Calculated properties

At the RPBE level, MgHgSeTe in R3m (remark: without LO-TO splitting) shows a highest optical phonon frequency at Γ of 272 1/cm.